LAK on r²SCAN geometries gives an In atom (with a share of the trapped electrons; neighbours O at 2.07, 2.15 and 2.42 Å; nearest metal Zn at 2.80 Å; 2.72 Å from the defect) at interstitial H (charge -1; as a hydroxyl; nearest metals Zn at 2.5 Å, Zn at 2.6 Å, In at 2.7 Å, In at 2.8 Å and Zn at 2.9 Å) in amorphous In-Ga-Zn oxide (In:Ga:Zn = 1:1:4) (remark: such values missed their lab check, which had only other elements; a learned potential made the glass; it may ionize in a larger cell; metals trap two of the electrons, and in HSE06 such forms are almost never as stable as charge +1) a ¹¹⁵In NMR quadrupolar coupling parameter C_Q of -441 MHz and a quadrupolar asymmetry parameter η_Q of 0.55.
r²SCAN gives an O atom (bonded to 1 In and 2 Ga; 3.17 Å from the defect) at an O vacancy (charge +2; the missing O was bonded to 1 In, 1 Ga and 2 Zn; nearest metals In at 2.2 Å, Ga at 2.4 Å, Zn at 2.4 Å, Zn at 2.5 Å and In at 3.6 Å) in amorphous InGaZnO4 (cooled at 270 K/ps) (remark: such values missed their lab check; a learned potential made the glass) a C_Q(¹⁷O) of 5.97 MHz and a quadrupolar asymmetry parameter η_Q of 0.85.
LAK on r²SCAN geometries gives a Ga atom (bonded to 5 O; 3.90 Å from the defect) at an O vacancy (charge +2; the missing O was bonded to 3 In; nearest metals In at 2.3 Å, In at 2.4 Å, In at 2.5 Å, In at 2.8 Å and Ga at 3.7 Å) in amorphous oxide of In and Ga in the atomic ratio 3:1 (remark: such values missed their lab check; a learned potential made the glass; the sign means little, as η is near 1) a C_Q (e²qQ/h) of ⁷¹Ga of 28.0 MHz.
PBEsol on r²SCAN+rVV10 geometries gives Al in place of Hf paired with a vacancy of O at the head-to-tail 90° domain wall on (011) in polar orthorhombic (Pca21) Hf0.5Zr0.5O2 (a twin that exchanges b and c, by the operation (a,c,b), cations ordered in planes that alternate along a, charge +1, defect at (0, 0, 0) and (0.25, -0.25, -0.25) of the non-polar parent's cell, 3-fold O site, one defect per 75 Å² of wall, wall moving with oxygen staying in its cation tetrahedron) (remark: not checked against measurements) an energy barrier for moving the defect-free domain wall over the same wall area of 0.068 eV.
optB88-vdW//r²SCAN+rVV10 gives the reaction Ru(tmm)(CO)3 → Ru(tmm)(CO)2* + CO (Ru(tmm)(CO)3 = tricarbonyl(trimethylenemethane)ruthenium) on hydroxylated monoclinic ZrO2(-111), with 4.5 bridging OH per nm² (1.33 nm² cell) (remark: r2SCAN+rVV10 missed its lab check on barriers) an E_TS − E_IS, with the adsorbed state as initial state (IS) of 1.44 eV and a saddle-point energy relative to the isolated reactants of 0.63 eV.
optB88-vdW//rev-vdW-DF2 predicts that C₆H₆ on Mo(321) (1.11 nm² surface supercell) (remark: not checked against measurements) has an E_ads per adsorbate at 0.9 nm⁻² (average, negative = bound) of -2.26 eV, an E_ads per adsorbate at 1.8 nm⁻² (average, negative = bound) of -2.25 eV, an E_ads per adsorbate at 2.7 nm⁻² (average, negative = bound) of -1.82 eV and an E_ads per adsorbate at 3.6 nm⁻² (average, negative = bound) of -1.27 eV.
transition-state theory on rev-vdW-DF2//r²SCAN+rVV10 predicts that the ligand transfer F* + B(CH3)3 → CH3* + BF(CH3)2, which hands CH3 to a top Hf atom (originally bonded to 5 F and 3 O) on fluorinated m-HfO₂(1̄11), F areal density 18.3 × 10¹⁴ cm⁻² (surface unit cell of 1.31 nm²) (remark: r2SCAN+rVV10 missed its lab check on barriers; the starting site has a lower form; the surface is metastable, as it has a lower form) has a log10 of the rate of passing over the activation barrier in s⁻¹ per available site, gas reactant at 1 Torr, 150 °C of -13.6, a log10 of the rate of passing over the activation barrier in s⁻¹ per available site, gas reactant at 1 Torr, 250 °C of -11.1, a log10 of the rate of passing over the activation barrier in s⁻¹ per available site, gas reactant at 1 Torr, 350 °C of -9.4, a common logarithm of the elementary-step rate constant in s⁻¹ at 150 °C, referenced to the adsorbed state of -5.2, a common logarithm of the elementary-step rate constant in s⁻¹ at 250 °C, referenced to the adsorbed state of -2.2 and a common logarithm of the elementary-step rate constant in s⁻¹ at 350 °C, referenced to the adsorbed state of -0.1.
rev-vdW-DF2 predicts that the elementary step HCN* → CN* + H* on NiAl(110) (Al/Ni termination, Al(CH₃) precoverage 7.5 nm⁻²) (0.94 nm² surface supercell) (remark: the barrier may be too high, as the path starts above the reactants' lowest state; the saddle has no imaginary mode on a rigid slab; the layer rearranges into a higher form than its reference, and a lower one may exist) has a length of the breaking C-H bond in the transition state of 1.30 Å, a net QTAIM charge on the adsorbate in the transition state of -0.67 e and a zero-point vibrational energy correction to the forward reaction barrier of -0.13 eV.
HSE predicts that V_O near the a-Al₂O₃/a-InGaZnO₄ interface (depth in a-Al₂O₃ = 1.4 Å, relative to interface 2) (remark: one site in one model; one charge is only metastable; a nearby site is lower; a lower state of another sort isn't counted; a lower structure may be missing; this method missed its lab check) has a +2/+1 CTL referenced to the VBM of amorphous InGaZnO₄ of 4.52 eV and a +2/0 CTL referenced to the VBM of amorphous InGaZnO₄ of 3.57 eV.
harmonic transition-state theory on r²SCAN+rVV10//rev-vdW-DF2 gives CH₃C(N)CH₂O(ads) → CH₃C(CH₂)N(ads) + O(ads) on the Cu(111) surface (remark: the same calculation in rev-vdW-DF2 missed its lab check on barriers) a log10 of the rate constant of the forward reaction in s⁻¹ at 200 °C of -0.1, a log10 of the rate constant of the forward reaction in s⁻¹ at 300 °C of 2.1, a log10 of the rate constant of the forward reaction in s⁻¹ at 400 °C of 3.7 and a log10 of the reverse reaction rate per site in s⁻¹ at unit coverages and 300 °C of 5.6.
ωB97M-V/SMD//B3LYP-D4 gives Si nitride Si-N scission by HF (Si(NH₂)F₂-N(SiH₃)₂ cluster, aqueous phase) (with 3 extra explicit water molecules and 1 M etchant, via an associative route) (remark: this method missed its lab check) a free energy of the pre-reaction complex with respect to the isolated reactants at 25 °C of 29.6 kJ mol⁻¹, a Gibbs energy change at 25 °C on going from the separated reactants to transition state 1 (Si-F formation accompanied by 4 H transfers) of 38.0 kJ mol⁻¹, a free energy of intermediate 1 (adduct) at 25 °C with respect to the separated reactants of -34.8 kJ mol⁻¹, a relative free energy of TS2 at 25 °C (Si-O bond formation, separated reactants taken as zero) of -25.6 kJ mol⁻¹, a free energy of intermediate 2 (an adduct) with respect to the isolated reactants at 25 °C of -46.6 kJ mol⁻¹ and a G_rel of the 3rd TS (3 H transfers, T = 25 °C, separated reactants as reference) of -9.8 kJ mol⁻¹.
r²SCAN gives CoSi₂ (cobalt disilicide) (Fm3̄m) (fluorite structure, [100] tension at a constant hydrostatic pressure of 4 GPa, other stress components relaxed, stress and strain relative to the hydrostatic state) (remark: not checked against measurements; run without spin, though a magnetic state lies lower at the highest stress; in r2SCAN an instability sets in before the peak) an ideal strength in tension (first peak of the true stress vs. strain curve) of 47.0 GPa and an engineering strain corresponding to the ideal tensile strength of 57.5 %.
ωB97M-V/SMD//B3LYP-D4 gives the reaction in water in which peracetic acid oxidizes the Si–Si bond of SiH(OH)₂–SiH₃ (a molecular model of silicon) (stepwise oxidation mechanism, 3 additional explicit waters, etchant concentration 1 mol/L) (remark: this method missed its lab check) a free energy of the pre-reaction complex with respect to the isolated reactants at 25 °C of 17.2 kJ mol⁻¹, a Gibbs free energy of the intermediate (adduct) relative to the separated reactants at 25 °C of 71.4 kJ mol⁻¹, a ΔG(TS2) vs. separated reactants (Si–O formation, Si–Si and O–O scission, H transfer, 25 °C) of 71.9 kJ mol⁻¹ and a G_rel of the product complex (25 °C, reference: infinitely separated reactants) of -543.6 kJ mol⁻¹.
r²SCAN on HSE06 geometries predicts that an Ag_Si center in α-quartz silicon dioxide (charge -2, spin 1/2, about C2 symmetry, nucleus: Si with 4 O at 1.59 to 1.62 Å, 6.23 Å from the atom with the most spin, mean of 2 alike) has a net unpaired spin inside the atomic Voronoi polyhedron of 0.000 electrons.
B2GP-PLYP-D3(BJ)//ωB97X-D3(BJ) gives the gas-phase dissociative ionization e⁻ + Mo(MeCp)(CO)(NO) → Mo(MeCp)(NO) + CO⁺ + 2 e⁻ (remark: not checked against measurements; the double hybrid and the other functionals disagree; a ground state's spin is unsure; spin-contaminated) a thermochemical threshold at 0 K of 17.22 eV.
RPBE//r²SCAN+rVV10 gives the reaction CH3O3S* + H2O → MeSO3H + OH* at a full inhibitor layer of methanesulfonic acid (bound by MeSO3H → CH3SO3* + ½ H2; 6.1 per nm²) on bare W(110) (1.48 nm² cell) (remark: r2SCAN+rVV10 missed its lab check on layers' densities and losses; a higher saddle may lie on the way; a lower path may exist; the top comes before the co-reactant splits) a saddle-point energy relative to the isolated reactants of 1.29 eV.
r²SCAN predicts that hcp-Ru STGB (202̄1)[12̄10] with Zn solute (solute at the most compressed Ru site of the GB, 1 atom per 0.72 nm²) (remark: this method missed its lab check) has an E_seg vs. substitutional solute in bulk Ru (E_seg < 0: segregation favored) of -0.30 eV.
HSE06//r²SCAN+rVV10 predicts that a rearranged form of amorphous Si3N4 with NH2 and NH, after replacing 3.4 NH2 per nm² by F (1.16 nm² cell) (remark: one patch of a glass that a learned potential made) has an E_vac(modified) − E_vac(unmodified), each relative to the potential deep in the slab of 1.38 eV.
r²SCAN+rVV10 gives an N atom (bonded to 2 C and Zr; one of 4 alike) of gaseous tetrakis(dimethylamido)zirconium (Zr(NMe2)4) (isolated, in vacuum) a shortest N–C bond of 1.44 Å, a maximum N–C bond length of 1.45 Å and a d_N-Zr of 2.06 Å.
PBEsol ΔSCF on r²SCAN geometries gives As on O's site in bixbyite In2O3 (Ia-3) (charge +1, atom: As with 1 O at 1.88 Å and 3 In at 2.40 to 2.58 Å, part of the defect) (remark: such values missed their lab check) an As 3d XPS chemical shift vs. As on the In site (q = +2) of -3.19 eV.
rev-vdW-DF2 gives the reaction PH3* → PH2* + H* on Si-terminated IrSi(011) (axes b < a < c) (remark: this method missed its lab check; the saddle has no imaginary mode on a rigid slab) an energy barrier for the surface reaction from the adsorbed initial state of 0.27 eV and a transition-state level on the energy profile, with the gas-phase reactant as zero of -0.97 eV.
r²SCAN+rVV10 gives monoclinic (P21/c) ZrO2 with Ca on 3.12% of the cation sites and compensating vacancies on 1.56% of the O sites (clamped to the polar phase's (001) plane at +1% biaxial strain, in its own lowest orientation, one quasi-random Zr31CaO63 cell) (remark: not checked against measurements) a mean static k value at fixed strain of 20.3, a static ε_zz at fixed strain, z along the film normal, the long axis along z and the twofold axis normal to z of 16.8, a mean optical dielectric constant of 4.84, a smallest eigenvalue of the static ε_r tensor at zero strain change of 16.5, an intermediate principal static κ at fixed strain of 21.9 and a largest eigenvalue of the static dielectric tensor at fixed strain of 22.4.
r²SCAN gives a V_Y center in Al₂Y (Fd3̄m) a relaxation volume V_rel calculated with a supercell of 192 lattice sites of -5.5 Å3 and a shortest vacancy–Y distance of 3.16 Å.
ωB97X-D3(BJ) predicts that gaseous BH3 (name: borane) has a B(center)–H(ligand) distance of 1.194 Å and a θ_H-B-H of 120 °.